{"formula": "triclinic C₄H₁₂F₄O₂Se₂Sn₂", "sg": "P1̄, no. 2", "case": "at 8 GPa", "xc": "rVV10", "volume per atom [Å3/atom]": 9.2}
{"formula": "SnHg2ZnTe4", "sg": "P-4m2", "xc": "r2SCAN+rVV10+SOC", "volume per atom [Å3/atom]": 35.0}
{"formula": "tetragonal Y₂Cu₄As₅", "sg": "I4/mmm, no. 139", "case": "+1.6% [110] uniaxial strain", "xc": "r2SCAN+SOC", "average DOS within approximately ±0.4 eV of the Fermi level [states/eV per atom]": 0.299, "energy relative to the unstrained structure [meV atom⁻¹]": 1.655, "tension-positive uniaxial stress [GPa]": 1.650}
{"formula": "orthorhombic RuCu₅Pd₃", "sg": "Imm2, no. 44", "xc": "PBEsol+DMFT", "largest long-lived d-shell local moment in the paramagnetic state [Bohr magnetons]": 0.878, "highest instantaneous on-site magnetic moment of the d electrons [Bohr magnetons]": 1.686, "quasi-particle mass in units of the bare band mass": 1.485}